With PBEsol, we obtain for cubic TaCoNiGa intermetallic (space group F-43m) a K0 of 223 GPa.
With MACE-MPA-0 (machine-learned potential), we obtain for hexagonal Zr6GaAl intermetallic (space group P-6m2) a K0 of 108 GPa.
With PET-OMat-S (machine-learned potential), we obtain for rhombohedral manganese cobalt tin silicide (Mn4Co8Sn3Si) (space group R-3m) a K0 of 182 GPa.
Calculations on tetragonal Ni4Ag3 intermetallic (space group I4/mmm) with EAM (force field) yield a K0 of 113 GPa.